Simulation summary

DFT (r2SCAN) gives an O atom (bonded to 2 Ga and 1 Zn; 2.92 Å from the defect) at an O vacancy (charge 0; the missing O was bonded to 1 In and 3 Ga; nearest metals Ga at 1.4 Å, In at 2.0 Å, Ga at 2.3 Å, Ga at 2.6 Å and Ga at 3.5 Å) in amorphous InGaZnO_x (In/Ga/Zn molar ratio 1/2/1) (remark: such values missed their lab check; a learned potential made the glass) a quadrupole coupling C_Q of ¹⁷O of 5.69 MHz and a field-gradient asymmetry η of 0.22.
DFT (r2SCAN) gives an O atom (of a hydroxyl; neighbours Ga at 1.96 Å (which has 5 O), In at 2.17 Å (4 O); H at 0.978 Å; 0.98 Å from the defect) at interstitial H (charge -1; as a hydroxyl; nearest metals Ga at 2.4 Å, In at 2.8 Å, Ga at 2.9 Å, Ga at 3.1 Å and Ga at 3.4 Å) in amorphous indium-gallium oxide (1:2 In:Ga) (remark: not checked against measurements; a learned potential made the glass; metals trap two of the electrons, and in HSE06 such forms are almost never as stable as charge +1; without the cell's charged background, about 0.2 eV higher per unit of positive charge; with the core hole its sign may differ) an initial-state O 1s binding-energy shift (relative to its element's mean in the defect-free film) of 0.33 eV and an initial-state O 1s binding-energy shift (relative to the same atom without the defect) of 0.46 eV.
transition-state theory on r2SCAN+rVV10 with PBEsol's prefactor gives a single Ti adatom at an A step (with a square microfacet) of Zr(0001) (remark: this method missed its lab check on barriers; functionals disagree on its spin; the slab's magnetism may be an artefact) a rate per path of hopping along the step's foot (25 °C) of 99000 s⁻¹, a rate per path of hopping along the step's foot (100 °C) of 3.4e+06 s⁻¹, a rate per path of hopping along the step's foot (250 °C) of 1.9e+08 s⁻¹ and a rate per path of hopping along the step's foot (400 °C) of 1.8e+09 s⁻¹.
r2SCAN on HSE06 geometries gives Hf incorporated on the Al sublattice neighboring an O self-interstitial (Hf_Al–Oᵢ) in corundum (aluminium oxide) (charge 0, spin 1/2, about C1 symmetry, nucleus: O with 3 Al at 1.84 to 1.98 Å and 1 O at 1.88 Å, with the most spin) (remark: this charge is never the stable one) a quadrupole coupling eQVzz/h of ¹⁷O of -6.13 MHz and a net spin on the atom (in its Voronoi cell) of 0.509 electrons.
harmonic transition-state theory on r2SCAN+rVV10//rev-vdW-DF2 gives dissociation of adsorbed MoO₂Br₂ into MoO₂Br* and Br* on Si-terminated MoSi₂(112) (tetragonal phase) bearing 6.5 CH₃ per nm² (1.24 nm² of surface per periodic cell) (remark: the same calculation in rev-vdW-DF2 missed its lab check on clean surfaces' barriers; the surface itself rearranges; the layer rearranges into a higher form than its reference, and a lower one may exist; it may split as it lands; the layer has a lower arrangement that the search missed; the saddle has no imaginary mode on a rigid slab; may include a further rebuilding of the surface; may be too fast, as any rise to the separated fragments isn't counted) a log10 of the forward rate constant in s⁻¹ (200 °C) of 7.7, a log10 of the forward rate constant in s⁻¹ (300 °C) of 8.5 and a log10 of the forward rate constant in s⁻¹ (400 °C) of 9.1.
r2SCAN+rVV10 predicts that the band of the antisymmetric C-H stretch of CH3 bonded to Ir (2 modes per cell) at the reacting site after the step GaMe3 → GaMe2* + Me* on bare Ir(111) (1.0 nm² cell) (remark: not checked against measurements; the product may have lower forms) has an infrared intensity (per cell, field normal to the surface) of 0.0 km/mol.
HSE06 ΔSCF on r2SCAN+rVV10 geometries gives an O atom (bonded to C, and to Cu of the surface) of intact adsorbed HCOOH on bare Cu₂O (111) substrate (areal coverage of 0.81 per square nanometer) (remark: its lab check passed, but had no case like this; another termination may be more stable; the surface is metastable, as it has a lower form; partly dissociated, with a bond stretched by over 18%; includes a rearrangement of the slab) a core-level O 1s binding energy (from the vacuum level of the adsorbate-free surface, calibrated to one measured line) of 537.78 eV and a core-level O 1s binding-energy shift (relative to the substrate's own line) of 2.11 eV.
r2SCAN with HSE06 band edges predicts that S incorporated on the P sublattice (S_P) in ordered In₀.₅Al₀.₅P (P-4m2, #115) (remark: a charge may not be stable; this method missed its lab check) has a transition level above valence band (+1/-1) of 2.16 eV and a transition level below conduction band (+1/-1) of 0.11 eV.
r2SCAN ΔSCF predicts that the nearest metal to an H on metal at interstitial H (charge -1) in amorphous In-Ga-Zn oxide (In:Ga:Zn = 1:4:1) (remark: not checked against measurements; a learned potential made the glass; some sites include a lasting rearrangement of the glass; most sites probably have a lower form) has a scatter (1σ) of the core-level Ga 2p binding-energy shift (over 21 sites where that is Ga) of 0.26 eV, a scatter (1σ) of the core-level In 3d binding-energy shift (over 6 sites where that is In) of 0.28 eV and a scatter (1σ) of the core-level Zn 2p binding-energy shift (over 5 sites where that is Zn) of 0.32 eV.
hybrid DFT (HSE06) predicts that a missing O atom near the interface of noncrystalline SiO₂ with the β-Ga₂O₃(010) surface (interface 1, depth 0.4 Å into a-SiO₂, CN(Ga) = 2, CN(Si) = 1) (remark: one site in one model; a metastable level; not converged with the cell's size; this method missed its lab check; includes rebonding) has a vertical level above valence band of β-Ga2O3 (charge +1 to 0) of 4.62 eV, a relaxation energy after the vertical transition (charge +1 to 0) of 2.18 eV and a mass-weighted displacement ΔQ between the charge states (+1/0) of 16.4 amu^½ Å.
HSE06 on r2SCAN geometries predicts that an O atom (bonded to 4 In at 2.05 to 2.51 Å) in amorphous indium-gallium oxide (3:1 In:Ga) (melt-quench model no. 7, without defects) (remark: such values missed their lab check; a learned potential made the glass) has a quadrupole coupling C_Q of ¹⁷O of -1.76 MHz.
LAK on r2SCAN geometries gives an O atom (bonded to 1 Ga and 2 Zn; to 1 In, 1 Ga and 2 Zn without the defect; 2.76 Å from the defect) at an O vacancy with one H 2.7 Å away (charge -1; as H on metal; the missing O was bonded to 1 Ga and 2 Zn; the metals nearest to the vacant site are Ga at 1.4 Å, Zn at 1.8 Å, Ga at 2.9 Å, Zn at 3.4 Å and Ga at 3.7 Å) in low-density amorphous InGaZnO₄ (5.53 g/cm³) (remark: such values missed their lab check; a learned potential made the glass; metals trap two of the electrons, and in HSE06 such forms are almost never as stable as charge +1) a quadrupole coupling C_Q of ¹⁷O of 4.66 MHz.
transition-state theory with Eckart tunneling on PW6B95-D3(BJ)//ωB97X-D3(BJ) gives the gas-phase ligand-exchange reaction RuH(O)F₃ + BH₃ → RuH₂(O)F₂ + BH₂F (remark: not checked against measurements; a species has a lower, rearranged form; overstated, as the saddle lies below the reactants) a log10 of the rate constant in cm³ molecule⁻¹ s⁻¹ (100 °C, high-pressure limit) of -11.4, a log10 of the rate constant in cm³ molecule⁻¹ s⁻¹ (200 °C, high-pressure limit) of -11.6, a log10 of the rate constant in cm³ molecule⁻¹ s⁻¹ (300 °C, high-pressure limit) of -11.8 and a log10 of the rate constant in cm³ molecule⁻¹ s⁻¹ (400 °C, high-pressure limit) of -11.8.
hybrid DFT (HSE06) gives interstitial O atom in the vicinity of the a-HfO₂/a-InGaZnO₄ interface (1.1 Å into the amorphous HfO2 from interface 2, bonded to 1 Hf + 1 O + 1 Zn at charge +2, bonded to 3 Hf at charge -2) (remark: one site in one model; a metastable level; its depth differs with its charge; this method missed its lab check; includes rebonding) a mass-weighted displacement ΔQ between the charge states (+2/+1) of 7.2 amu^½ Å.
optB88-vdW on rev-vdW-DF2 geometries predicts that an ordered monolayer of the sulfonic acid C18H38O3S (R-SO3H → RSO3* + H*, R = octadecyl, H* on a surface anion) on pristine (010) surface of β-Ga₂O₃ (3-molecule cell, 4.37 molecules/nm²) (remark: not checked against measurements; the uncoated surface has a lower, rebuilt form) has a reaction energy per molecule (from the uncoated surface and the gas, negative if favourable) of -4.89 eV.
harmonic transition-state theory on optB88-vdW//rev-vdW-DF2 predicts that SiH₂Cl₂* dissociation to SiH₂Cl* and Cl* on the Ni/Si-terminated NiSi(111) surface at a preadsorbed CO coverage of 8.6 nm⁻² (1.16 nm² of surface per periodic cell) (remark: the same calculation in rev-vdW-DF2 missed its lab check on clean surfaces' barriers; the barrier may be too high, as the path starts above the reactants' lowest state; the layer rearranges into a higher form than its reference, and a lower one may exist) has a log10 of the reaction probability per collision from the gas (300 °C, if the layer doesn't block it) of -28.6.
DD-r2SCAN gives Ti incorporated on the Hf sublattice neighboring an O vacancy (Ti_Hf–V_O) in monoclinic hafnium dioxide (at the O site with 3 Hf neighbors (average distance 2.08 Å), spin moment 0 μB in the +2 charge state and 1 μB in the +1 charge state) a transition level above valence band (+2/+1) of 3.40 eV and a transition level below conduction band (+2/+1) of 3.18 eV.
r2SCAN+rVV10 gives a wurtzite Al₀.₆₇Sc₀.₃₃N(0001) film sandwiched between Ti-terminated TiN(111) electrodes under short-circuit conditions (8 cation planes thick, ordered alloy with zigzag chains of the rarer cation, rock-salt TiN strained to fit the film, single domain, with In in place of all the outermost cations at its top interface, polarized away from the top interface, planes counted from the interface that the polarization points away from) (remark: not checked against measurements; the electrode is strained by up to 5.6%; an interface reacted) a mean cation Bader charge in cation plane 7 of 2.22 e and a mean cation Bader charge in cation plane 8 of 1.76 e.
PBE0-D3(BJ)/SMD//B3LYP-D4 predicts that the aqueous-phase reaction Si(CF₃)(OH)₂-OSiH₃ + H₃PO₄ breaking the Si-O bond (cluster model of a low-k film or silane monolayer) (associative attack at 1 molar etchant, with 3 more water molecules included explicitly) (remark: this method missed its lab check) has a Gibbs energy of the reactant complex relative to the separated reactants (25 °C) of 14.2 kJ/mol, a Gibbs energy of the first transition state relative to the separated reactants (Si-O forms, 25 °C) of 31.4 kJ/mol, a Gibbs energy of the first intermediate relative to the separated reactants (adduct, 25 °C) of 24.9 kJ/mol, a Gibbs energy of the second intermediate relative to the separated reactants (adduct, 25 °C) of 39.0 kJ/mol, a Gibbs energy of the third transition state relative to the separated reactants (Si-O breaks, 25 °C) of 50.7 kJ/mol and a Gibbs energy of the product complex relative to the separated reactants (25 °C) of 18.6 kJ/mol.
optB88-vdW//rev-vdW-DF2 predicts that atomic O coadsorbed with 5.4 preadsorbed I atoms per nm² on Mo(321) (1.11 nm² of surface per periodic cell) (remark: the same calculation in rev-vdW-DF2 missed its lab check on clean surfaces) has a formation energy (against H2O(g) and H2(g)) of -1.34 eV and a change in adsorption energy from the clean surface (positive if weaker) of 0.55 eV.
r2SCAN+rVV10 gives the reaction Si-H* + Ta(NtBu)(NEt2)3 → Si-Ta(NtBu)(NEt2)2* + HNEt2 (ligand exchange on a hydrogen-ended surface) on hydrogen-passivated Si(100)-2×1 surface with one H bonded to each dimer Si atom (calculated in a cell of 1.18 square nanometers) (remark: crowded by its periodic images) a change in the cell's outward dipole (at the transition state, from the surface before the step) of 0.99 e Å, a Hirshfeld charge of the reacting Si atom (at the transition state) of -0.04 e, a Hirshfeld charge of the reacting H atom (at the transition state) of 0.00 e, a Hirshfeld charge of the reacting Ta atom (at the transition state) of 0.86 e and a Hirshfeld charge of the reacting N atom (at the transition state) of -0.16 e.
r2SCAN+rVV10//rev-vdW-DF2 predicts that the reaction 2 Mo2N(s) + N2H4(g) → 4 MoN(s) + 2 H2(g) (remark: not checked against measurements) has an electronic reaction energy of -2.53 eV, a reaction free energy with each gas at 1 bar (200 °C) of -3.21 eV, a reaction free energy with each gas at 1 bar (300 °C) of -3.26 eV and a reaction free energy with each gas at 1 bar (400 °C) of -3.31 eV.
DFT (r2SCAN) predicts that an N vacancy with added O near the interface of Si2N2O on Si(001) (0.2 Å into the Si from interface 1) (remark: one site in one model; the same calculation in HSE06 missed its lab check) has a transition level above valence band of Si (+1/0) of 0.45 eV.
transition-state theory with Eckart tunneling on PBE0-D3(BJ)//ωB97X-D3(BJ) gives the gas-phase silylation Cu(acac)2 + SiHCl3 → Cu(SiCl3)(acac) + Hacac (Hacac: acetylacetone (enol), acac: acetylacetonate) (remark: not checked against measurements) a log10 of the rate constant in cm³ molecule⁻¹ s⁻¹ (100 °C, high-pressure limit) of -30.0, a log10 of the rate constant in cm³ molecule⁻¹ s⁻¹ (200 °C, high-pressure limit) of -26.8, a log10 of the rate constant in cm³ molecule⁻¹ s⁻¹ (300 °C, high-pressure limit) of -24.8 and a log10 of the rate constant in cm³ molecule⁻¹ s⁻¹ (400 °C, high-pressure limit) of -23.3.
r2SCAN on r2SCAN+rVV10 geometries gives a C atom (in C9H24HfN3; bonded to 3 H and N; 1.7 Å above the adsorbate-free surface's top heavy atom; one of 2 alike) of the adsorbed product of the step O-H* + Hf(NEtMe)4 → O-Hf(NEtMe)3* + HNEtMe on hydroxylated wurtzite ZnO(10-10) with 3.0 on-top OH, 3.0 μ-OH and 3.0 H₂O per square nanometre (areal coverage of 0.75 per square nanometer) (remark: the product may have lower forms) a Bader charge of C (ground state) of 0.38 e, a Bader charge of C (with the core hole, counting its charge) of -0.75 e, an adsorbate's gain of Bader electrons with the core hole (which overstates the charge transfer) of 0.09 and a range of the initial-state C 1s shifts over the like atoms (highest less lowest) of 0.05 eV.
r2SCAN-D4//ωB97X-D3(BJ) predicts that an intermediate of the gas-phase abstraction RhCl3 + GeH3 → RhCl2 + GeH3Cl (spin doublet, holding both the reactant bond and the product bond) (remark: not checked against measurements; a ground state's spin is unsure) has an enthalpy at 298 K relative to the separated reactants of -218.5 kJ/mol.
r2SCAN + transition-state theory with r2SCAN vibrations gives the Si vacancy on Si-terminated C11b WSi2(112) (top atoms shifted to the lowest form found in the cut's own cell) (remark: this method missed its lab check on pure metals' adatoms; may depend on the cell's size; this form of the face wouldn't be stable in equilibrium) a log10 of the defect's own diffusion coefficient in cm²/s at 300 °C (across [11-1]) of -5.0.
DFT (r2SCAN) gives an O atom (bonded to 2 In and 1 Ga; 2.54 Å from the defect) at an O vacancy holding one H (charge +1; as H on metal; the missing O was bonded to 1 In and 2 Ga; nearest metals In at 1.6 Å, Ga at 1.9 Å, Ga at 3.2 Å, In at 3.2 Å and Ga at 3.3 Å) in amorphous indium-gallium oxide (2:1 In:Ga) (remark: not checked against measurements; a learned potential made the glass; includes a lasting rearrangement of the glass; without the cell's charged background, about 0.2 eV higher per unit of positive charge; with the core hole its sign may differ) an initial-state O 1s binding-energy shift (relative to its element's mean in the defect-free film) of -0.34 eV and an initial-state O 1s binding-energy shift (relative to the same atom without the defect) of -0.17 eV.
harmonic transition-state theory on rev-vdW-DF2 predicts that the reaction CH3NC(CH3)NCH2* → CH3CNCH3* + CH2N* on Al-terminated Ni2Al3(10-11) (remark: this method missed its lab check on barriers; a much lower path may exist) has a log10 of the forward rate constant in s⁻¹ (200 °C) of -0.7, a log10 of the forward rate constant in s⁻¹ (300 °C) of 1.7, a log10 of the forward rate constant in s⁻¹ (400 °C) of 3.3, a log10 of the backward rate constant in s⁻¹ (300 °C, per site at unit coverages) of -1.2 and a log10 of the reaction probability per collision from the gas (300 °C) of 0.0.
DFT (r2SCAN) predicts that Be incorporated on the Ga sublattice neighboring P incorporated on the N sublattice (Be_Ga–P_N) in GaN (gallium(III) nitride) (charge +1, atom: P with 1 N at 1.89 Å, 1 Be at 2.14 Å and 3 Ga at 2.24 to 2.49 Å, part of the defect) has a Bader charge of P (ground state) of -0.35 e.
DFT (r2SCAN) predicts that a near-interface V_Si at the polar faces of 4H-SiC under nitrided SiO₂ (3.2 Å into the 4H-SiC from interface 1, the Si face, (0001), of 4H-SiC against nitrided SiO2, at a site bonded to 4 C) (remark: one site in one model; one charge is only metastable; the same calculation in HSE06 missed its lab check) has a transition level above valence band of 4H-SiC (-3/-4) of 2.88 eV.
DFT (r2SCAN) gives Sc incorporated on the Al sublattice neighboring a N self-interstitial (Sc_Al–Nᵢ) in AlN (aluminium nitride) (charge -1, Cs symmetry, local vibrational mode: the highest of 2) a share of the mode's kinetic energy (on the defect's N) of 0.45, a share of the mode's kinetic energy (on an N 1.48 Å from the defect's N) of 0.45, a share of the mode's kinetic energy (on a nearby Al) of 0.04, a share of the mode's kinetic energy (on an Al 1.76 Å from the defect's N) of 0.04 and an angle of the motion from the c axis (for the defect's N) of 78 degrees.